Y₃SbAsSe (C2) by revTPSS (remark: doubtful: it includes the strain energy of another functional's geometry) => energy of mixing from Y3Sb2Se and Y3As2Se in the Immm structure 15.43 meV/atom